DFT results

| Compound | System | Theory | Result |
|---|---|---|---|
| first intermediate in the aqueous cleavage of the Si-O bond of SiF2-O in the ring SiF2O(SiH2O)4 (a cluster model of SiO2) by F⁻ | 3 further explicit waters, etchant at 1 mol/L, associative path; at this point: adduct | ωB97M-V/SMD//B3LYP-D4 | Wiberg bond order between the central Si and the leaving O 0.68; net atomic charge of the silicon centre from intrinsic atomic orbitals 1.99 e; charge of the departing O atom in the intrinsic atomic orbital basis -1.01 e |
| first transition state in the aqueous cleavage of the Si-O bond of Si(OSiH3)2(CH3)-OSiH3 (a cluster model of a low-k organosilicate) by NH3 | 3 further explicit waters, etchant at 1 mol/L, associative path; at this point: Si-N forms | ωB97M-V/SMD//B3LYP-D4 | Wiberg bond order between the central Si and the leaving O 0.61; net atomic charge of the silicon centre from intrinsic atomic orbitals 1.77 e; charge of the departing O atom in the intrinsic atomic orbital basis -1.00 e; Si-N Wiberg bond order (forming bond) 0.18 |
| the sixth transition state in the aqueous cleavage of the Si-O bond of SiF3-OGe(OH)3 (a cluster model of SiGe's oxide) by water (helped by H3PO4) | 3 further explicit waters, etchant at 1 mol/L, associative path; at this point: Si-O breaks | ωB97M-V/SMD//B3LYP-D4 | Wiberg bond order between the central Si and the leaving O 0.23; net atomic charge of the silicon centre from intrinsic atomic orbitals 2.06 e; charge of the departing O atom in the intrinsic atomic orbital basis -0.82 e |
| intermediate in the aqueous cleavage of the Si-O bond of Si(CH3)(OH)2-OSiH3 (a cluster model of a low-k organosilicate) by water (helped by NH4⁺) | 3 further explicit waters, etchant at 1 mol/L, associative path; at this point: adduct | ωB97M-V/SMD//B3LYP-D4 | Wiberg bond order between the central Si and the leaving O 0.55; net atomic charge of the silicon centre from intrinsic atomic orbitals 1.76 e; charge of the departing O atom in the intrinsic atomic orbital basis -1.04 e |
| second transition state in the aqueous cleavage of the Si-O bond of Si(OSiH3)2(SiH3)-OSiH3 (a cluster model of silicon's native oxide) by water | 3 further explicit waters, in pure water, associative path; at this point: Si-O breaks and H transfer | ωB97M-V/SMD//B3LYP-D4 | Wiberg bond order between the central Si and the leaving O 0.38; net atomic charge of the silicon centre from intrinsic atomic orbitals 1.50 e; charge of the departing O atom in the intrinsic atomic orbital basis -0.94 e |
| third transition state in the aqueous cleavage of the Si-O bond of Si(OH)-O at a corner of the prism Si6O9, on the edge between its two triangles, whose other corners bear H (a cluster model of SiO2) by HF2⁻ | 3 further explicit waters, etchant at 1 mol/L, associative path; at this point: Si-O breaks and H transfer | ωB97M-V/SMD//B3LYP-D4 | Wiberg bond order between the central Si and the leaving O 0.36; net atomic charge of the silicon centre from intrinsic atomic orbitals 1.88 e; charge of the departing O atom in the intrinsic atomic orbital basis -0.91 e |
| second transition state in the aqueous cleavage of the Si-O bond of Si(OH)2-O in the ring Si(OH)2O(Si(OH)2O) (a cluster model of strained SiO2) by F⁻ | 3 further explicit waters, etchant at 1 mol/L, associative path; at this point: Si-O breaks | ωB97M-V/SMD//B3LYP-D4 | Wiberg bond order between the central Si and the leaving O 0.25; net atomic charge of the silicon centre from intrinsic atomic orbitals 1.94 e; charge of the departing O atom in the intrinsic atomic orbital basis -1.10 e |
| third intermediate in the aqueous cleavage of the Si-O bond of Si(OSiH3)2F-OSiH3 (a cluster model of SiO2) by F⁻ | 3 further explicit waters, etchant at 1 mol/L, associative path; at this point: adduct | ωB97M-V/SMD//B3LYP-D4 | Wiberg bond order between the central Si and the leaving O 0.32; net atomic charge of the silicon centre from intrinsic atomic orbitals 1.89 e; charge of the departing O atom in the intrinsic atomic orbital basis -0.83 e |
| second transition state in the aqueous cleavage of the Si-O bond of Si(OH)3-OSi(OH)3 (a cluster model of SiO2) by HF2⁻ with NH4⁺ | 3 further explicit waters, etchant at 1 mol/L, its parts already together, associative path; at this point: 2 H transfers | ωB97M-V/SMD//B3LYP-D4 | Wiberg bond order between the central Si and the leaving O 0.43; net atomic charge of the silicon centre from intrinsic atomic orbitals 1.92 e; charge of the departing O atom in the intrinsic atomic orbital basis -0.92 e |
| sixth transition state in the aqueous cleavage of the Si-O bond of SiF3-OSi(NH2)3 (a cluster model of silicon oxynitride) by water (helped by H3PO4) | 3 further explicit waters, etchant at 1 mol/L, associative path; at this point: Si-O breaks | ωB97M-V/SMD//B3LYP-D4 | Wiberg bond order between the central Si and the leaving O 0.17; net atomic charge of the silicon centre from intrinsic atomic orbitals 1.97 e; charge of the departing O atom in the intrinsic atomic orbital basis -0.87 e |
| first intermediate in the aqueous cleavage of the Si-O bond of Si(OH)3-OAl(OH)2(H2O) (a cluster model of a silicate of Al) by acid hydrolysis with H3O⁺ | 3 further explicit waters, etchant at 1 mol/L, associative path; at this point: adduct | ωB97M-V/SMD//B3LYP-D4 | Wiberg bond order between the central Si and the leaving O 0.51; net atomic charge of the silicon centre from intrinsic atomic orbitals 1.91 e; charge of the departing O atom in the intrinsic atomic orbital basis -0.88 e |
| third transition state in the aqueous cleavage of the Si-O bond of Si(C3H7)(OH)2-OSiH3 (a cluster model of a low-k film or a silane's monolayer) by HF with H3O⁺ | 3 further explicit waters, etchant at 1 mol/L, its parts already together, associative path; at this point: Si-O breaks | ωB97M-V/SMD//B3LYP-D4 | Wiberg bond order between the central Si and the leaving O 0.20; net atomic charge of the silicon centre from intrinsic atomic orbitals 1.84 e; charge of the departing O atom in the intrinsic atomic orbital basis -0.85 e |